{"compound": "Bi substituting for Al at the Σ9 (221)[11̄0] symmetric tilt grain boundary in fcc Al", "system": "one bismuth atom for every 0.48 nm² of grain boundary, elongated normal to it at 0 K with transverse dimensions constrained, 80-site bicrystal of least width 5.6 Å, boundaries separated by 14 Å, strain based on the clean bicrystal's length, positive values tensile", "method": "DFT (r2SCAN)", "remark": "a rearranged structure's, as it has already given way in part", "normal traction at 6% strain [GPa]": 2.8, "normal traction at 9% strain [GPa]": 5.5, "normal traction at 12% strain [GPa]": 5.6, "normal traction at 15% strain [GPa]": 6.4, "normal traction at 18% strain [GPa]": 5.8, "normal traction at 21% strain [GPa]": 5.6}